CH$_4$N$_2$Te (Pnma, #62)
functional: HSE06+D3
theoretical minimum direct band gap: 3.723 eV

PbCrF$_4$ (C2/m, #12)
functional: GGA-PBEsol
directionally averaged hole effective mass (harmonic mean): 3.598 mₑ
Hill shear modulus: 20.09 GPa
VRH Young's modulus: 52.80 GPa
largest local spin magnetic moment μ$_{spin}$: 3.612 μ_B
ν$_{VRH}$: 0.314
longitudinal sound speed in the polycrystalline material: 3.521 km/s

CsIrF$_6$ (R$\bar{3}$m, #166), +1.5% [0001] uniaxial strain, lateral dimensions fixed
functional: PBEsol+SOC
largest local spin magnetic moment μ$_{spin}$: 0.691 μ_B
max. abs. orbital moment on a single atom: 0.267 μ_B

LiTiPb$_2$O$_6$ (R3, #146)
functional: BLYP
density of states within about 0.2 eV of the Fermi energy: 0.296 states/eV per atom

TiSn$_3$S$_8$ (R$\bar{3}$m, #166), +1% (11$\bar{2}$0) biaxial strain
functional: PBEsol0
theoretical bandgap: 2.02 eV

NbS (P-6m2), +2.25% biaxial strain in the (0001) plane
functional: r²SCAN
cell length a: 3.375 angstrom
c lattice constant: 3.266 angstrom
volumetric mass density: 6.441 g cm⁻³
average nearest-neighbor distance ⟨d$_{NN}$⟩: 2.542 angstrom
minimum first-shell distance around Nb: 2.542 angstrom
largest Nb–ligand distance in the first coordination shell: 2.542 angstrom
experiment: unstrained NbS (WC type, P-6m2): a = 3.32, c = 3.23 Å (S-poor, in equilibrium with Nb, X-ray powder diffraction)

Sn₃SSeTe (C2)
functional: PET-OMAD-S (machine-learned potential)
mean atomic volume: 27.0 Å³ per atom

RuGa2 (Fddd), -0.5% biaxial strain in the (001) plane
functional: B3PW91
theoretical minimum direct band gap: 1.790 eV